Dissolved Mn in TiC (Fm-3m) (rich limits set by the pure elements or spontaneous vacancies, ignoring other compounds) was studied in optB86b-vdW on r2SCAN geometries (remark: the same calculation in r2SCAN missed its lab check; this route is in doubt), where its equilibrium activation energy Q for diffusion via C vacancies in the Ti-rich limit, measured from its lowest-energy site equals 4.17 eV and its equilibrium activation energy Q for diffusion via C vacancies in the C-rich limit, measured from its lowest-energy site equals 6.75 eV.
Within optB86b-vdW on r2SCAN geometries, solute Ge atoms in tantalum monocarbide (TaC) (No. 225) (rich limits set by the pure elements or spontaneous vacancies, ignoring other compounds) (remark: the same calculation in r2SCAN missed its lab check) is found to have an equilibrium activation energy Q for diffusion via C vacancies in the Ta-rich limit, measured from its lowest-energy site of 3.65 eV and an equilibrium activation energy Q for diffusion via C vacancies in the C-rich limit, measured from its lowest-energy site of 5.43 eV.